W (Im-3m), solute Si on the (110) surface, unreconstructed, with the step along [1-11], on the vicinal (5 4 -1) surface with terraces 11.6 Å wide, one Si per 8.2 Å of step, relative to Si in place of a top-layer W atom in the terrace's middle by DFT (PBEsol) (remark: not checked against measurements) → relative energy of the solute on a step-edge W lattice site -0.39 eV, site energy of the solute embedded in the lower terrace in place of a top-layer tungsten atom at the step foot 1.09 eV, energy of the adatom site at the step, with the extra W atom at its bulk chemical potential -0.28 eV, energy of the terrace adatom site, with the extra W atom at its bulk chemical potential 0.39 eV
amorphous In-Ga-Zn oxide (In:Ga:Zn = 2:1:1), Zn atom (neighbours O at 1.94, 1.97, 2.01 and 2.17 Å; H at 1.85 Å; nearest metal Zn at 2.91 Å; 1.85 Å from the defect) at an O vacancy with one H 2.6 Å away (charge -1; as H on metal; the missing O was bonded to 1 In, 1 Ga and 2 Zn; the metals nearest to the vacant site are Ga at 1.6 Å, In at 1.7 Å, Zn at 2.2 Å, Zn at 2.3 Å and Zn at 3.6 Å) by DFT (r2SCAN) (remark: such values missed their lab check; a learned potential made the glass; metals trap two of the electrons, and in HSE06 such forms are almost never as stable as charge +1) → ⁶⁷Zn NQCC (C_Q) 20.2 MHz, asymmetry parameter of the nuclear quadrupole interaction 0.78
Mo((CH3)3CN)2(N(CH3)2)2 adsorbed on Mo(110) precovered with 2.3 (CH3)3CN per nm², surface cell area 1.75 nm² by rev-vdW-DF2 → nearest surface Mo distance from adsorbate H 2.15 Å
lone N2 molecule on free-standing graphene with a one-ring nanopore of six missing atoms by rev-vdW-DF2 on r2SCAN+rVV10 geometries (remark: r2SCAN+rVV10 missed its lab check on the few such cases measured; a lower path may be missing; the gas bonds to the opening on its way, and may stay there; the molecule can also react with the sheet; partly strain, at r2SCAN+rVV10's lattice constant) → permeation TS energy (gas-phase reference) 0.26 eV, permeation barrier from the physisorbed state 0.37 eV